The (100) surface plane of Ge₂MnZr in P4/nmm (thickness t = 11.2 Å) was studied in DFT (r2SCAN) (remark: doubtful: the cells may be in different spin or electronic states, so their differences needn't come from the stated change), where its surface energy equals 1.68 J/m2.
Within DFT (r2SCAN), substitutional C on the N site in Al₂AsN in P3m1 (1 of 9 replaced) is found to have a lattice constant a of 3.506 Å, a lattice constant c of 5.970 Å, a mean distance from the doped site to its 4 nearest neighbours of 2.024 Å and a change in volume per atom of -0.234 %.
The (100) surface of AgHg2AlS4 in I-42m (8.6 Å film) was studied in DFT (PBEsol), where its surface energy equals 0.40 J/m2.
The (100) surface plane of MnScSi in P4/nmm (thickness t = 3.7 Å) was studied in DFT (r2SCAN) (remark: doubtful), where its work function equals 3.36 eV.
In3GaS3Se3 in R3 was studied in DFT (LDA), where its theoretical gap between filled and empty levels equals 0.000 eV.
Within MACE-MPA-0 (machine-learned potential), the (11-20) surface of TiVMo2N4 in P3m1 (5.6 Å film) is found to have a surface energy of 1.80 J/m2.
Within hybrid DFT (HSE06), a neutral H interstitial in RbKPb2I6 in R3 (30-atom cell, from the pure elements) (remark: doubtful: it includes the strain energy of another functional's geometry) is found to have a defect formation energy of 2.59 eV.
BrPoSb in P3m1 was studied in PET-MAD-S 1.6+D3(BJ) (machine-learned potential), where its bulk modulus equals 29 GPa.
Experiment gives Mn4N (Pm-3m) an ordered moment of 0.9 μB (for Mn, face-centre Mn site, antiparallel to corner Mn). Within DFT (PBEsol), antiperovskite Mn₄N in Pm3̄m (remark: doubtful) is found to have a density of states within about 0.4 eV of the Fermi level of 0.943 states/eV per atom, a spin polarisation near the Fermi level of 44.19 % and a largest spin moment on one atom of 2.535 μB.
Within vdW-DF3-opt1, the (001) surface of ZnWO4 in P21/c (10.3 Å film) (remark: doubtful: it includes the strain energy of another functional's geometry) is found to have a surface energy of 0.94 J/m2.
The (010) surface plane of BMnSi in P2₁/m (thickness t = 5.7 Å) was studied in DFT (PBEsol), where its net moment equals 0.25 μB/atom.
Experimentally, Bi2Br9Cs3 (P-3m1) has a band gap of 2.59 eV (undoped). Within HSEsol, substitutional I on the Br site (next to 1 Bi) in Bi₂Br₉Cs₃ perovskite (1 of 18 replaced) (remark: doubtful: the cells may differ in a second way, such as a distortion that only some of them made, so their differences needn't come from the stated change) is found to have a theoretical widest gap near the Fermi level of 3.134 eV and a theoretical gap between filled and empty levels of 3.134 eV.
BiInMgSn in P4mm was studied in DFT (PBEsol), where its energy of formation equals -0.08 eV/atom.
Au substituting for Cu (next to 10 Co and 2 Cu) in Co3Cu2 in Cm (1 in 12) was studied in hybrid DFT (HSE06) (remark: doubtful: the cells may be in different spin or electronic states, so their differences needn't come from the stated change), where its density of states within about 0.4 eV of the Fermi level equals 0.282 states/eV per atom, its spin polarisation near the Fermi level equals -26.53 %, its net spin moment of the cell equals 35.2 μB and its largest spin moment on one atom equals 2.189 μB.
ilmenite-type CoMnO₃ was studied in r2SCANh, where its theoretical widest gap near the Fermi level equals 1.659 eV, its theoretical gap between filled and empty levels equals 1.659 eV and its largest spin moment on one atom equals 2.671 μB.
Within rVV10, the (101) surface plane of CuAu-type IrNb (thickness t = 11.4 Å) (remark: doubtful: it includes the strain energy of another functional's geometry) is found to have a surface energy of 2.44 J/m2.